First-principles data

PBEsol predicts that the Sc-Co-Pd compound Sc3Co2Pd (space group P4/mmm) has a density of states within about 0.2 eV of the Fermi level of 0.579 states/eV per atom, a spin polarisation near the Fermi level of 9.15 % and a largest spin moment on one atom of 0.403 μB.

PBEsol gives the (10-10) surface plane of Co-Al compound CoAl5 (space group P-3m1) (t_film = 12.1 Å) a density of states within about 0.2 eV of the Fermi level of 0.593 states/eV per atom, a spin polarisation near the Fermi level of -7.21 % and a largest spin moment on one atom of 0.741 μB.

HSE06 predicts that the (010) surface plane of Nb-Co-Al compound NbCo6Al5 (space group Cmmm) (t_film = 6.1 Å) has a density of states within about 0.2 eV of the Fermi level of 0.261 states/eV per atom and a spin polarisation near the Fermi level of -4.62 %.

vdW-DF-cx gives Ir4Cu (space group I4/m) a density of states within about 0.2 eV of the Fermi level of 0.870 states/eV per atom.

HSE06 predicts that the (010) surface plane of Ca-Ni-Sn compound Ca3Ni2Sn4 (space group C2/m) (t_film = 9.1 Å) has a density of states within about 0.2 eV of the Fermi level of 0.445 states/eV per atom.

r²SCAN+D3(BJ)-ATM gives the (010) surface plane of Ba-Pt-In compound Ba2Pt2In (space group C2/c) (t_film = 9.3 Å) a density of states within about 0.2 eV of the Fermi level of 0.513 states/eV per atom.

HSE06 predicts that the (101) surface plane of Hf-Rh-Co compound Hf3RhCo2 (space group P4/mmm) (t_film = 11.9 Å) has a density of states within about 0.2 eV of the Fermi level of 0.320 states/eV per atom, a spin polarisation near the Fermi level of 34.39 % and a largest spin moment on one atom of 1.750 μB.

r2SCAN gives rhodium platinum germanide (RhPtGe) (space group F-43m) a density of states within about 0.2 eV of the Fermi level of 0.349 states/eV per atom and a mean Fermi velocity of 8.408 10⁵ m/s.

HSE06 gives the (110) surface of InNiSb (space group F-43m) (6.6 Å film) a density of states within about 0.2 eV of the Fermi level of 0.423 states/eV per atom.

HSEsol predicts that the (101) surface of W3MoCr2 (space group P4/mmm) (11.6 Å film) has a density of states within about 0.2 eV of the Fermi level of 0.556 states/eV per atom.

PBEsol gives Pd4P (space group I41/a) a density of states within about 0.2 eV of the Fermi level of 0.415 states/eV per atom.

r²SCAN+SOC predicts that the Ba-Cu-In compound BaCu2In (space group R-3m) has a density of states within about 0.2 eV of the Fermi level of 0.539 states/eV per atom and a mean Fermi velocity of 5.501 10⁵ m/s.

LDA gives Ti3FeRh2 (space group P4/mmm) a density of states within about 0.2 eV of the Fermi level of 0.960 states/eV per atom.

LDA predicts that the (001) surface of Mg2La2Sb2N (space group I4/mmm) (8.0 Å film) has a density of states within about 0.2 eV of the Fermi level of 0.336 states/eV per atom.

r2SCAN gives the (110) surface plane of Sc-Pt-Ga compound Sc5Pt4Ga (space group P4/mmm) (t_film = 4.6 Å) a density of states within about 0.2 eV of the Fermi level of 0.788 states/eV per atom.

PBEsol+D3(BJ) predicts that the (010) surface plane of Sr-Au-In compound Sr2AuIn3 (space group Cm) (t_film = 7.3 Å) has a density of states within about 0.2 eV of the Fermi level of 0.705 states/eV per atom.